{"formula": "gaseous Hf(N(CH3)2)4", "case": "10 Pa diluted in 100 Pa N₂", "xc": "unimolecular rate theory on ωB97M(2)//PBE0-D3(BJ)", "remark": "the same calculation in ωB97M-V missed its lab check on main-group rates", "log10 of the total first-order rate constant for one-step unimolecular decomposition, in s⁻¹, at 400 °C": -0.6}